Computed values

## Y₄Bi₂AsP (space group #10)
r²SCAN+rVV10 results
ΔE_f: -1.46 eV atom⁻¹

## Sr₂CrMoO₆ (space group #14)
r²SCAN+U results
effective density of states in the valence band at 300 K: 3.4e+20 cm^-3
valence-band separation E_v1 − E_v2 within the VBM spin channel: 0.00 eV
magnitude of the VBM offset between spin channels: 0.57 eV

## TaVAl2 (space group I4/mmm)
r²SCAN results
mean Ta Bader volume: 21.5 Å3
mean V Bader volume: 12.7 Å3
mean Al Bader volume: 13.6 Å3

## Sr5Mg4Ga4 (space group I4/m)
r²SCAN results
single-crystal elastic constant C16: 6.2 GPa

## Ca₂CdAs₂ (space group #36)
r²SCAN+rVV10 results
electron DOS effective mass: 0.18 m_e
effective density of states in the conduction band at 300 K: 2e+18 cm^-3
energy separation to the next conduction band: 0.28 eV
m_h*: 0.51 m_e
hole DOS effective mass: 0.58 m_e
effective density of states in the valence band at 300 K: 1.1e+19 cm^-3

## CuScTe₂ (space group #156)
r²SCAN+rVV10 results
Pugh's ratio B/G: 2.37
longitudinal speed of sound: 4.07 km/s
transverse wave speed c_T: 2.11 km/s
v_m: 2.36 km/s
θ_Debye: 239 K
minimum phonon thermal conductivity: 0.53 W m⁻¹ K⁻¹

## ScGeMoO₆ (space group #102)
r²SCAN+U results
ΔE_f: -2.48 eV atom⁻¹

## Hf₃NbRu₂ (space group #123)
r²SCAN results
real relative permittivity (n² − k²) at 633 nm: -0.20
optical dielectric constant (imaginary part, 633 nm): 25